Task: estimate the HSE06+D3 result for cyclohexasulfur (S) (at 1 GPa).
Answer: volume strain ε$_V$ -10.85 %

Task: estimate the r2SCAN meta-GGA result for tetragonal HfO$_2$ (at 7.5 GPa).
Answer: volume strain ε$_V$ -3.377 %

Q: What does r2SCAN meta-GGA give for V3Mo5 (P4/mmm) (at 12 GPa)?
A: The volume strain ε$_V$ is -4.368 %.

Task: estimate the HSE06 hybrid DFT result for triclinic CuAuCdGeS$_3$Te (P1, triclinic) (at 4 GPa).
Answer: volume strain ε$_V$ -6.484 %

Q: What does r2SCAN meta-GGA give for tetragonal CaGa$_3$Al (I4mm, tetragonal) (at 8 GPa)?
A: The volume strain ε$_V$ is -10.04 %.

Task: estimate the HSE06 hybrid DFT result for tetragonal Sr$_2$Se$_3$ (I4$_1$md, tetragonal) (at 1 GPa).
Answer: volume strain ε$_V$ -2.607 %

Q: What does r2SCAN meta-GGA give for tetragonal Ag$_2$ZnPbTe$_4$ (I$\bar{4}$2m, tetragonal) (at 1 GPa)?
A: The volume strain ε$_V$ is -2.244 %.

Task: estimate the r2SCAN meta-GGA result for trigonal SnGe$_2$STe$_2$ (P3m1, trigonal) (at 2 GPa).
Answer: volume strain ε$_V$ -5.631 %